Computed values

1. In$_2$GaAlSb$_4$ [No. 6]: TASK harmonic average of the effective mass of holes over crystal directions 0.102 m_0
2. VRh [P2/m]: optB88-vdW density of electronic states g(E) within roughly 0.2 eV on either side of the Fermi level 0.762 states/eV per atom
3. TaAuZn$_2$ [No. 225]: PBEsol lowest ω$_{opt}$(Γ) (< 0 if imaginary) 96.83 cm⁻¹
4. K$_2$ZnGeCl$_6$ [No. 146]: r2SCAN static dielectric constant κ 6.2
5. calcium ferrate(VI) (CaFeO$_4$) [No. 88]: r2SCAN harmonic average of the effective mass of holes over crystal directions 3.719 m_0, highest spin magnetic moment among all atomic sites 1.326 μ_B
6. Cd3Zn2Se3STe [Cm]: CHGNet 0.3.0+D3(BJ) (machine-learned potential) (remark: without LO-TO splitting) ω$_{max}$(Γ) 242 cm⁻¹
7. B1 gallium nitride, +3% (110) biaxial strain: HSE06 calculated direct band gap 3.319 eV, strain energy E$_s$ 28.85 meV atom⁻¹, average in-plane normal stress (+ tensile, − compressive) 15.76 GPa [expt.: unstrained GaN (hexagonal, P63mc): band gap 3.5 eV (0 K)]
8. ScTaO4 [I41md]: r2SCAN mass density 6.764 g/cm3, average nearest-neighbor distance 1.979 Å, cell length a 6.728 Å, length of lattice vector c 6.288 Å, average Sc-site bond length (6 nearest neighbors) 2.102 Å
9. TiPd$_3$Au$_2$ [No. 65]: SevenNet-l3i5 (machine-learned potential) volume 16.2 Å³ per atom
10. Pb$_3$CdSSe$_3$ [No. 8]: r2SCAN (remark: without LO-TO splitting) ω$_{max}$(Γ) 197 cm⁻¹
11. NbWO$_4$ [No. 65]: OFR2 density of electronic states g(E) within roughly 0.2 eV on either side of the Fermi level 0.497 states/eV per atom
12. BeZn$_4$S$_5$ [No. 119], +2.4% (001) biaxial strain, out-of-plane dimension fixed: r2SCAN average nearest-neighbor distance 2.313 Å, shortest Be nearest-neighbour distance 2.214 Å, longest Be–X distance (X = first-shell neighbor) 2.214 Å